Simulation summary

Within r2SCAN, ZrOsGe (P-62m) is found to have a net magnetic moment μ of 0.00 Bohr magnetons per atom.
Ti3NbAl2C2 (P3m1) was studied in r2SCAN, where its net magnetic moment μ equals 0.00 Bohr magnetons per atom.
KHf2(PO4)3 (R-3c) was studied in r2SCAN, where its net magnetic moment μ equals 0.00 Bohr magnetons per atom.
Within r2SCAN, Y4Rh9Si5 (R-3m) is found to have a net magnetic moment μ of 0.00 Bohr magnetons per atom.
Within r2SCAN, Sc6N5 (C2/m) is found to have a net magnetic moment μ of 0.00 Bohr magnetons per atom.
Mn₂Co₃Si (P-3m1) was studied in r2SCAN, where its net magnetic moment μ equals 1.50 Bohr magnetons per atom.
L10 TiGa (P4/mmm) was studied in r2SCAN, where its net magnetic moment μ equals 0.00 Bohr magnetons per atom.
Within r2SCAN, AgCuGa₂Se₄ (I-4) is found to have a net magnetic moment μ of 0.00 Bohr magnetons per atom.
Ti₂AlN (P6₃/mmc) was studied in r2SCAN, where its net magnetic moment μ equals 0.00 Bohr magnetons per atom.
Ti₃SnO₈ (Cmmm) was studied in r2SCAN, where its net magnetic moment μ equals 0.00 Bohr magnetons per atom.
Within r2SCAN, FeCo₄Ni₇ (P-1) is found to have a net magnetic moment μ of 1.28 Bohr magnetons per atom.
CaCd2 (Imma) was studied in r2SCAN, where its net magnetic moment μ equals 0.00 Bohr magnetons per atom.
Hf₄CN₂ (C2/m) was studied in r2SCAN, where its net magnetic moment μ equals 0.00 Bohr magnetons per atom.
Within r2SCAN, Nb₂Ni₂Si₃ (Cmcm) is found to have a net magnetic moment μ of 0.00 Bohr magnetons per atom.
hexagonal Laves phase VBe₂ was studied in r2SCAN (remark: the magnetic order is undecided), where its net magnetic moment μ equals 0.00 Bohr magnetons per atom.
Nb₃AsTe₃ (P6₃/m) was studied in r2SCAN, where its net magnetic moment μ equals 0.00 Bohr magnetons per atom.
Within r2SCAN+rVV10, Cu₃SiTe₄ (I-42m) is found to have a net magnetic moment μ of 0.00 Bohr magnetons per atom.
Within r2SCAN+D4, alpha-GeTe (R3m) is found to have a net magnetic moment μ of 0.00 Bohr magnetons per atom.
MgNbRu₂ (P4/mmm) was studied in r2SCAN, where its net magnetic moment μ equals 0.00 Bohr magnetons per atom.
Within r2SCAN, Zr₃Al (Pm-3m) is found to have a net magnetic moment μ of 0.00 Bohr magnetons per atom.
CsLaCdSe₃ (Cmcm) was studied in r2SCAN+rVV10, where its net magnetic moment μ equals 0.00 Bohr magnetons per atom.
Within r2SCAN, BaMg₅Bi₄ (P-3m1) is found to have a net magnetic moment μ of 0.00 Bohr magnetons per atom.
Within r2SCAN, LaMgGa (P-62m) is found to have a net magnetic moment μ of 0.00 Bohr magnetons per atom.
Within r2SCAN+rVV10, Ge₃Te₂Se (P-3m1) is found to have a net magnetic moment μ of 0.00 Bohr magnetons per atom.
Nb₅GaSn₂ (I4/mcm) was studied in r2SCAN, where its net magnetic moment μ equals 0.00 Bohr magnetons per atom.
Within r2SCAN, Hf₂Sn (P6₃/mmc) is found to have a net magnetic moment μ of 0.00 Bohr magnetons per atom.
ScTi₄N₅ (Immm) was studied in r2SCAN, where its net magnetic moment μ equals 0.00 Bohr magnetons per atom.
Within r2SCAN, InAl₂N₃ (Cmc2₁) is found to have a net magnetic moment μ of 0.00 Bohr magnetons per atom.
CaZnOS (P6₃mc) was studied in r2SCAN, where its net magnetic moment μ equals 0.00 Bohr magnetons per atom.
Pt3Si (Pnma) was studied in r2SCAN, where its net magnetic moment μ equals 0.00 Bohr magnetons per atom.
Within r2SCAN, D022 NbAl₃ is found to have a net magnetic moment μ of 0.00 Bohr magnetons per atom.
Within r2SCAN, MoPt2-type VPt₂ (Immm) is found to have a net magnetic moment μ of 0.00 Bohr magnetons per atom.